Compound, Space group, Case, Theory, Result
V3MnO8, "Cm, No. 8", -, DFT (r2SCAN), DOS within ~0.4 eV of EF 0.201 states/eV per atom; spin polarization ratio near the Fermi energy 99.25 %; maximum atom-resolved spin moment 3.470 Bohr magnetons
CuCr5Se8, "F-43m, No. 216", +2.4% biaxial strain in the (001) plane, DFT (PBEsol), "DOS within ~0.4 eV of EF 0.290 states/eV per atom; spin polarization ratio near the Fermi energy 91.64 %; maximum atom-resolved spin moment 3.300 Bohr magnetons; energy relative to the unstrained structure 4.616 meV per atom; average in-plane normal stress (+ tensile, − compressive) 1.579 GPa"
Ti5SnSi2, "I4/mcm, No. 140", -, DFT (PBEsol), DOS within ~0.4 eV of EF 1.120 states/eV per atom
Ti2Ta2CoAl7, "Imm2, No. 44", -0.5% biaxial strain in the (001) plane, SOGGA, DOS within ~0.4 eV of EF 0.587 states/eV per atom; spin polarization ratio near the Fermi energy -2.23 %; maximum atom-resolved spin moment 0.489 Bohr magnetons